Calculated properties

Crystal	Symmetry	Case	Theory	Remark	Result
wurtzite Al0.67Sc0.33N with Ge on 12.5% of the cation sites and compensating vacancies on 4.17% of the cation sites	-	stress-free, one quasi-random Al24Sc16Ge6N48 cell	PBEsol	the same calculation in r2SCAN+rVV10 missed its lab check	squared thickness-mode coupling factor k_t² 20.1 %
clean W(110) surface	-	reaction MoCl5 → MoCl5* (between the inhibitors) at a full inhibitor layer of ethanol (bound by EtOH → C2H5O* + ½ H2; 6.7 per nm²), less one molecule per cell,, surface cell area 1.48 nm²	optB88-vdW//r2SCAN+rVV10	not checked against measurements; the adsorbed precursor is ionized, so this holds only at about one per cell; the inhibitors move aside, over an unknown barrier; the reference layer relaxed to a lower form; the top may be a constrained point on the way into the layer	transition-state energy relative to the adsorbed state 0.81 eV
unsupported (100) nanosheet comprising 8 cationic layers of t-HfO₂ (P42/nmc)	-	indices based on a 3.6 × 3.6 × 5.2 Å unit cell, bare surfaces	r2SCAN+rVV10	not checked against measurements; the film left that phase as it relaxed, and what it became depends on the search	surface excess energy per unit area relative to the parent crystal, averaged over both sides 1.642 J/m^2; E_rel (reference: bulk monoclinic P21/c) 598.8 meV per cation; magnitude of the vacuum-level step across the film 0.00 eV
gaseous As(NH2)2	-	name: diamidoarsenic	ωB97X-D3(BJ)	-	center-to-ligand As-N separation 1.841 angstrom; θ(N–As–N) 92 degrees
splitting of a free ZrCl(OH)₂ molecule into neutral Zr(OH)₂ and Cl fragments	-	-	CCSD(T)//ωB97X-D3(BJ)	not checked against measurements; a ground state's spin is unsure	bond dissociation energy at 0 K 5.48 eV
reaction of Al(CH₃CH(CH₂)CH₃)2* with RuCl₂(CO)₃* to form Al(CH₃CH(CH₂)CH₃)2Cl* and RuCl(CO)₃* on Al-terminated RuAl(100)	-	-	harmonic transition-state theory on RPBE//rev-vdW-DF2	-	log₁₀(k_1/s⁻¹), forward step, per site with θ = 1 for each adsorbed reactant, T = 200 °C 4.8; log₁₀(k_1/s⁻¹), forward step, per site with θ = 1 for each adsorbed reactant, T = 300 °C 6.2; log₁₀(k_1/s⁻¹), forward step, per site with θ = 1 for each adsorbed reactant, T = 400 °C 7.2; log10 of the reverse rate coefficient in s⁻¹ per surface site at 300 °C, for unit coverages of the reacting species 0.3
reactant complex of the gas-phase ligand exchange Sc(MeCp)3 + AlH3 → ScH(MeCp)2 + AlH2(MeCp)	-	singlet state	PBE0-D3(BJ)//ωB97X-D3(BJ)	not checked against measurements	298 K enthalpy referenced to the isolated reactants -81.9 kJ/mol
c-elemental silicon	-	defect pair of a Si interstitial and Au on a lattice site, trigonal C_3v center, charge q = -1	RPBE at r2SCAN's lattice	-	d(Si–Au) at the defect (64-atom host supercell, 1 k-point) 2.373 angstrom
iridium monosilicide (IrSi)	Pnma	free-standing 0.47 nm diameter [010] nanowire, 4 atoms/cell, cell formula Ir₂Si₂, 300 K, I ∥ wire axis	RPBE on rescaled r2SCAN geometries	not checked against measurements	Sharvin conductance 1.41 G₀; ballistic conductance per unit area 0.615 ×10¹⁵ S/m²; ballistic conductance per unit area relative to bulk 0.910; σ/σ_bulk (same constant τ) 1.49
lithium metaniobate (LiNbO₃)	R3c	LiNbO3-type structure, in hydrostatic tension	r²SCAN	on a k-mesh that may miss the band edges	computed band-gap energy at a mean linear strain of 0% 4.00 eV; computed band-gap energy at a mean linear strain of 0.8% 3.98 eV; computed band-gap energy at a mean linear strain of 2% 3.96 eV; computed band-gap energy at a mean linear strain of 4% 3.91 eV
m-phase HfO₂(010) film between TiN(001) contacts	-	Ti atom (bonded to 1 H at 1.85 Å and 5 N at 2.01 to 2.18 Å; bonded to the added H; in the electrode's outer plane) at interstitial H (1.7 Å into the monoclinic HfO2(010) from the electrode's outer plane) in a stack	r2SCAN ΔSCF	atoms' shifts narrowly missed their lab check; one small model of the interface; the stack has a lower, rebuilt form; includes a wider rearrangement of the stack; atoms move off their sites	XPS binding energy of Ti 2p3/2 with respect to the Fermi level, calibrated to a single experimental line 454.88 eV; Ti 2p BE shift vs. the mean BE inside the defect-free electrode -0.22 eV
Σ5 (430)/(100)[001] asymmetric tilt grain boundary in bcc Ta	-	-	r2SCAN + Landauer transport	this method missed its lab check	Sharvin-corrected specific resistance 0.783 fΩ m²; ⟨R⟩ for electrons impinging from the (430) grain 57.2 %; ⟨R⟩ for electrons impinging from the (100) grain 58.3 %; specific Landauer conductance (per unit area) 0.7374 ×10¹⁵ S/m²
amorphous In-Ga-Zn oxide (In:Ga:Zn = 3:1:1)	-	In atom (neighbours O at 2.07, 2.10, 2.14, 2.18, 2.19 and 2.29 Å; nearest metal Ga at 3.06 Å), defect-free, quenched sample 1	r2SCAN ΔSCF	not checked against measurements; a learned potential made the glass	In 3d chemical shift in binding energy, referenced to the average of all In sites in the defect-free film -0.37 eV
β-trisilicon tetranitride	-	defect pair of C incorporated on the Si sublattice and C incorporated on the Si sublattice, charge -1, spin 1/2, about C1 symmetry, nucleus: Si with 4 N at 1.72 to 1.76 Å, 2.77 Å from the atom with the most spin	r2SCAN on HSE06 geometries	this charge is never the stable one; the isotropic part lacks core polarization	Si-29 contact hyperfine constant -56.2 MHz; b(²⁹Si) (A∥ = a + 2b) -3.35 MHz
V_O defect in the vicinity of the interface between a-Al₂O₃ and the (11-20) surface of ZnO	-	3.8 Å into the ZnO from interface 1, total charge +1, reaction: H in the O vacancy → the vacancy + H on a nearby anion	r2SCAN + harmonic transition-state theory	one path at one site in one model; the products have a lower arrangement; only H's modes are counted; no tunnelling; not checked against measurements	ratio of reverse rate constants for H and D, k_r(H)/k_r(D), at 125 °C 5.1; ratio of reverse rate constants for H and D, k_r(H)/k_r(D), at 400 °C 2.7
cubic diamond (carbon)	-	Li in an interstitial position, in the q = -1 charge state	r²SCAN	-	nearest-neighbor Li–C distance 1.61 angstrom; Li–C stretching force constant for the nearest C atom 17.3 eV/Å²; d(Li–C) for the 2nd closest C atom 1.64 angstrom; k_stretch(Li–C) for the 2nd closest C atom to Li 16.5 eV/Å²; 3rd to 5th shortest Li–C interatomic distance 1.74 angstrom; k_stretch(Li–C) for the 3rd–5th nearest C 10.3 eV/Å²